| formula | symmetry | system | theory | remark | result |
|---|---|---|---|---|---|
| RhMn$_{2}$Se$_{4}$ | Cm | - | r2SCAN meta-GGA | - | manganese phonon band centre 151 cm-1; rhodium phonon band centre 164 cm-1; selenium phonon band centre 143 cm-1 |
| BaZnOTe | P63mc | - | r2SCAN+rVV10 and r2SCAN | signs depend on the cell's orientation | d15 coefficient 8.9 pC/N; d31 coefficient -0.1 pC/N; d33 coefficient 1.8 pC/N |
| Y$_{4}$O$_{4}$S$_{3}$ | Amm2 | - | r2SCAN meta-GGA | - | rms displacement of S along the a axis at 298 K 0.111 Å; S rms displacement from equilibrium along b, ⟨u_b²⟩^(1/2), at 298 K 0.090 Å; √⟨u_c²⟩ of S at 298 K 0.084 Å |
| HfO2 | Pbca | electrons | HSE06 + SOC | - | absolute Seebeck coefficient S(T = 900 K) at doping level N = 1e+18 cm⁻³ -706 μV K⁻¹; absolute Seebeck coefficient S(T = 900 K) at doping level N = 1e+19 cm⁻³ -508 μV K⁻¹; absolute Seebeck coefficient S(T = 900 K) at doping level N = 1e+20 cm⁻³ -313 μV K⁻¹; absolute Seebeck coefficient S(T = 900 K) at doping level N = 1e+21 cm⁻³ -140 μV K⁻¹ |
| Ca$_{5}$B$_{3}$O$_{9}$F | Cm | - | r2SCAN meta-GGA | signs depend on the cell's orientation | linear electro-optic coefficient r$_{13}$ 1.12 pm/V; linear electro-optic coefficient r$_{11}$ 1.06 pm/V; linear electro-optic coefficient r$_{33}$ 0.70 pm/V; linear electro-optic coefficient r$_{51}$ 0.68 pm/V; linear electro-optic coefficient r$_{31}$ 0.58 pm/V; linear electro-optic coefficient r$_{42}$ 0.51 pm/V |
| AuAgSr$_{2}$O$_{4}$ | C2/m | electron transport | HSE06 + SOC | - | absolute Seebeck coefficient S(T = 600 K) at doping level N = 1e+18 cm⁻³ -693 μV K⁻¹; absolute Seebeck coefficient S(T = 600 K) at doping level N = 1e+19 cm⁻³ -494 μV K⁻¹; absolute Seebeck coefficient S(T = 600 K) at doping level N = 1e+20 cm⁻³ -298 μV K⁻¹; absolute Seebeck coefficient S(T = 600 K) at doping level N = 1e+21 cm⁻³ -119 μV K⁻¹ |
| Ba$_{7}$SnB$_{6}$O$_{18}$ | R$\bar{3}$ | at 300 K | r2SCAN meta-GGA | - | cubic anharmonic force as a percentage of the harmonic force at classical thermal displacements 14; four-phonon scattering as a percentage of all scattering of heat-carrying phonons 13; tunnelling contribution as a percentage of thermal conductivity 26 |
| Y2SiO4(CO3) | P-1 | - | r2SCAN meta-GGA | - | frequency of the most intense IR-active phonon 1472 cm-1; infrared intensity I$_{IR}$ of the strongest IR-active phonon 1642 km/mol; ΣI_IR 9503 km/mol; max. polar LO freq. 1548 cm-1 |
| Pd$_{3}$MnO$_{8}$ | R$\bar{3}$m | - | r2SCAN and HSE06 | - | ε$_{inf}$ 6.99; ε$_{ionic}$ 4.90; real part of the refractive index 2.64; refractive index anisotropy (Δn) 0.208; reflectance in the transparent region below the gap 0.203; electronic polarisability 23.8 Å³ per formula unit |
| CoAgF$_{3}$ | P$\bar{1}$ | - | r2SCAN+U and HSE06 | - | frequency of the most intense IR-active phonon 369 cm-1; infrared intensity I$_{IR}$ of the strongest IR-active phonon 277 km/mol; ΣI_IR 1001 km/mol; max. polar LO freq. 472 cm-1 |
| In$_{2}$ZnTe$_{4}$ | P$\bar{4}$2m | - | r2SCAN+rVV10 and r2SCAN | - | maximum squared thickness-shear coupling factor 1.0 %; largest effective e$_{31}$ of a substrate-clamped film 0.17 C/m²; largest energy harvesting figure of merit e$_{31}$,f²/ε 0.29 GPa |
| Na4Al3Si3O12I | P-43n | at 600 K | r2SCAN meta-GGA | - | wavenumber below which vibrational modes carry 50% of the heat current 65 cm-1; wavenumber below which vibrational modes carry 90% of the heat current 468 cm-1 |